Simulation summary

DFT-r2SCAN predicts that Ar at the Σ17 (530)[001] symmetric tilt grain boundary in bcc Mo (most stable interstitial site, one solute atom per 0.87 nm²) (remark: this method missed its lab check) has a segregation energy from substitutional solution in bulk molybdenum (negative when the solute is bound) of -0.97 eV.